Computed values

crystal & symmetry & system & method & volume [Å³ per atom] \\
\hline
Zn3Se2Te & I-4m2 & - & Stillinger-Weber (force field) & 24.7 \\
Cd2Sn2PSb3 & C2 & +1.2% biaxial strain in the (001) plane & DFT-PBEsol & 32.1 \\
VMo2PtSe8 & P2/m & - & r2SCAN+rVV10 & 21.1 \\
Al2PtIrMg4 & P-6m2 & +2% biaxial strain in the (0001) plane & DFT-r2SCAN & 17.9 \\
SnCuSb2 & I-42d & at 4.5 GPa & WC & 27.6 \\
ReKF6 & Fm-3m & - & DFT-r2SCAN & 23.0 \\
Ag2SnSbSe4 & P2/m & -2.4% biaxial strain in the (001) plane & DFT-r2SCAN & 22.9 \\
AuAg2In2 & I4mm & - & DFT-HSE06 & 20.2 \\